DFT results

SiBr2I2 on ZrSi2(021) (axes c < a < b), Si termination by rev-vdW-DF2 (remark: some starts fell apart, so it may be short-lived) -> smallest bond length between I of the adsorbate and Si of the surface 2.90 Å, smallest bond length between I of the adsorbate and Zr of the surface 3.02 Å, longest intra-adsorbate Br-Si bond length 2.27 Å, longest intra-adsorbate Si-I bond length 2.71 Å